At the DFT (LDA) level, AsGePZn (Cc) shows a CBM effective mass of 0.05 m_e. According to DFT-PBEsol, KGeO6I (P312) has a CBM effective mass of 0.62 m_e. At the DFT-r2SCAN level, AgPbIrH6 (P3m1) shows a CBM effective mass of 0.68 m_e. At the DFT-r2SCAN level, AsB2Ga2PSb2 (C2) shows a CBM effective mass of 0.29 m_e. According to LDA+U, gallium niobate (I-4) (remark: doubtful) has a CBM effective mass of 3.19 m_e. According to DFT-PBEsol, Na2HgSnSeS3 (P1) has a CBM effective mass of 0.25 m_e. According to mBJ, Ba2ScAgO4 (P4/mmm) (remark: doubtful) has a CBM effective mass of 1.81 m_e. At the DFT-PBEsol level, F6GaNb (Fm-3m) (remark: doubtful) shows a CBM effective mass of 5.79 m_e. According to DFT-r2SCAN, AlCd2NO2 (Cmc21) has a CBM effective mass of 0.25 m_e. According to DFT-r2SCAN, AgInGa4S4Se4 (P-42m) has a CBM effective mass of 0.20 m_e. According to r2SCAN+SOC, HgS2Zn (P3m1) has a CBM effective mass of 0.10 m_e. At the AM05 level, CdMg3O4 (Imm2) shows a CBM effective mass of 0.30 m_e. At the r2SCAN+D3(BJ)-ATM level, Rb2MgSnSe4 (I-4) shows a CBM effective mass of 0.37 m_e. At the r2SCAN+D3(BJ)-ATM level, KLu2NbO6 (R3) (remark: doubtful) shows a CBM effective mass of 3.66 m_e. According to TASK, HgLiRbTe (F-43m) has a CBM effective mass of 0.40 m_e. According to DFT (LDA), Bi6O12W (R-3) has a CBM effective mass of 0.79 m_e. According to LAK, Rb3ScBr6 (R-3) (remark: doubtful) has a CBM effective mass of 3.31 m_e. At the PBEsol+D3(BJ) level, Mg2In2Se5 (P-3m1) shows a CBM effective mass of 0.10 m_e. According to TASK, BiBr6CsPb (P312) has a CBM effective mass of 1.24 m_e. According to EV93, Al2SnTe (I-42d) has a CBM effective mass of 0.20 m_e. According to DFT-PBEsol, Bi2AlGaO6 (Cm) has a CBM effective mass of 0.35 m_e. At the BLYP level, AuCsH3 (I4/mmm) (remark: doubtful) shows a CBM effective mass of 0.49 m_e. At the DFT (LDA) level, Al2As4Ga3InP2 (P1) shows a CBM effective mass of 0.08 m_e. According to DFT (LDA), Cs2PtF4Cl2 (I4/mmm) has a CBM effective mass of 0.84 m_e.